Simulation summary

Pd9Ta2Zr (I4/mmm) was studied in DFT-r2SCAN, where its Fermi-level density of states equals 0.31 per eV per atom.
Within DFT-r2SCAN, Y2FeRu3 (R-3m) is found to have a Fermi-level density of states of 0.74 per eV per atom.
Within DFT-r2SCAN, Sn6Ru4Gd (I-42m) is found to have a Fermi-level density of states of 0.58 per eV per atom.
Within r2SCAN+rVV10, NpPa2Na3Se6 (C2/m) is found to have a Fermi-level density of states of 0.32 per eV per atom.
Within DFT-r2SCAN, Pt2Ni (I4/mmm) is found to have a Fermi-level density of states of 0.75 per eV per atom.
PtNb2N (Cmcm) was studied in DFT-r2SCAN, where its Fermi-level density of states equals 0.43 per eV per atom.
Within DFT-r2SCAN, Y2Ir2Zn15 (R-3m) is found to have a Fermi-level density of states of 0.28 per eV per atom.
Sn3ZnPt4Sr2 (P-4m2) was studied in DFT-r2SCAN, where its Fermi-level density of states equals 0.48 per eV per atom.
Within DFT-r2SCAN, Mn2Si (Pnma) is found to have a Fermi-level density of states of 0.44 per eV per atom.
Within r2SCAN+rVV10, Sn6TeSe2S3 (C2/m) is found to have a Fermi-level density of states of 0.032 per eV per atom.
Within DFT-r2SCAN, CuRh2Mg (P4/mmm) is found to have a Fermi-level density of states of 0.71 per eV per atom.
TaTe3 (P21/m) was studied in r2SCAN+rVV10, where its Fermi-level density of states equals 0.21 per eV per atom.